DFT results

Pb3SnS4 (R-3m) (at 4 GPa) was studied in r2SCAN meta-GGA, where its change in volume equals -5.944 %. Within r2SCAN meta-GGA, Mo₃Nb₂ (R3̄m) (at 4 GPa) is found to have a change in volume of -1.675 %. Zn₃CdS₃Te (P3m1) (at 2 GPa) was studied in HSE06 hybrid DFT, where its change in volume equals -3.029 %. Ru₅CoTa₂ (I4/mmm) (at 3 GPa) was studied in r2SCAN meta-GGA, where its change in volume equals -1.003 %. Within r²SCAN+D3(BJ), Lu2CCl2 (R-3m) (at 4.5 GPa) is found to have a change in volume of -7.623 %. Within HSE06+D3, HfS₂ (R3̄m) (at 0.5 GPa) is found to have a change in volume of -2.199 %. Within HSE06 hybrid DFT, Al₅AsSb₄ (R3m) (at 6 GPa) is found to have a change in volume of -8.169 %. TiF (R3̄m) (at 6 GPa) was studied in r²SCAN+D3(BJ), where its change in volume equals -6.617 %. rhombohedral S (R-3) (at 2 GPa) was studied in HSE06+D3, where its change in volume equals -16.73 %. Within HSE06 hybrid DFT, SnGaAlMgAs₄ (I4̄) (at 3 GPa) is found to have a change in volume of -4.247 %. In4BiSb3 (I4mm) (at 0.5 GPa) was studied in r2SCAN meta-GGA, where its change in volume equals -2.000 %. LaLuO3 (P3m1) (at 6 GPa) was studied in GGA-PBEsol, where its change in volume equals -4.115 %. SnGe₅Se₅Te (P3m1) (at 1 GPa) was studied in HSE06 hybrid DFT, where its change in volume equals -2.788 %. GaAlP2 (R3m) (at 1.5 GPa) was studied in r2SCAN meta-GGA, where its change in volume equals -1.603 %. GaInN₂ (R3m) (at 16 GPa) was studied in r2SCAN meta-GGA, where its change in volume equals -8.007 %. SO₂ (P1) (at 2 GPa) was studied in HSE06+D3 (remark: doubtful: two programs disagree under rVV10), where its change in volume equals -18.05 %. Sn₃Ge₂SiN₈ (R3m) (at 3 GPa) was studied in r2SCAN meta-GGA, where its change in volume equals -1.303 %. ThCr2Si2-type Co₂LaP₂ (at 4 GPa) was studied in r2SCAN meta-GGA, where its change in volume equals -3.126 %. Mn₂ZrO₆ (P3̄1m) (at 7.5 GPa) was studied in HSE06 hybrid DFT (remark: not the ground state), where its change in volume equals -2.923 %. Within HSE06+D3, HfSnSSe3 (P3m1) (at 2 GPa) is found to have a change in volume of -6.852 %. Within r2SCAN meta-GGA, Al₄InP₃As₂ (R3m) (at 1.5 GPa) is found to have a change in volume of -1.798 %. Al₂GaN₃ (I4/mmm) (at 10 GPa) was studied in r2SCAN meta-GGA, where its change in volume equals -3.423 %. Within r2SCAN meta-GGA, Ga2O3 (R-3) (at 6 GPa) is found to have a change in volume of -2.984 %. Within r2SCAN meta-GGA, Al₂In₃AsSb₄ (R3m) (at 0.5 GPa) is found to have a change in volume of -0.973 %.